Computed values

compound & symmetry & system & functional & remark & result \\
\hline
monoclinic Sn$_{3}$SSe$_{5}$ & Cm & 2D sheet, 1 layer & PET-OMAD-S+D3(BJ) (machine-learned potential) & - & formation enthalpy -0.26 eV/atom \\
aluminum (Al) & - & (001) surface plane, 4.0 Å film & DFT (PBEsol) & - & near-Fermi-level density of states (DOS, window half-width ≈ 0.2 eV) 0.525 states/eV per atom \\
trigonal Al$_{2}$InSb$_{3}$ & P3m1 & (11-20) surface plane, 6.7 Å film & PBE0@PBE & - & calculated smallest direct gap 1.598 eV \\
TaReS2Te2 & Imm2 & (110) surface, 5.1 Å film & DFT (PBE) & doubtful: it includes the strain energy of another functional's geometry & γ$_{surf}$ 0.48 J/m^2 \\
orthorhombic aluminum niobate (AlNbO$_{4}$) & Cmmm & - & HSE06@PBE & - & calculated energy band gap 3.38 eV \\
TiHgO$_{2}$Cl$_{2}$ & - & 2D sheet & hybrid DFT (HSE06) & doubtful & EA 5.38 eV \\
cubic boron antimonide & - & beryllium replacing boron, 1 in 16 & DFT (r2SCAN) & - & cell length a 5.277 angstrom; doped-site bond distance d$_{avg}$, averaged over the 4 nearest neighbours 2.343 angstrom; relative change in volume per atom 1.142 % \\
monoclinic arsenic triselenide (As$_{2}$Se$_{3}$) & C2/m & neutral selenium vacancy (site 1 of 3), 30-atom cell & PBE+D3(BJ) & - & average outward breathing displacement of the defect's nearest neighbours -0.160 angstrom; max. displacement of host atoms 0.658 angstrom \\